DFT results

We ran PBEsol on HSE06 geometries on the Ge_Al–Ge_Al pair in wurtzite aluminum nitride [P63mc] (charge -1, spin 1/2, about Cs symmetry, nucleus: Al with 4 N at 1.85 to 1.89 Å, 5.0 Å from the atom with the most spin) (remark: this charge is never the stable one) and found that its quadrupole coupling eQVzz/h of ²⁷Al is 1.45 MHz and its net spin on the atom (in its Voronoi cell) is 0.003 electrons.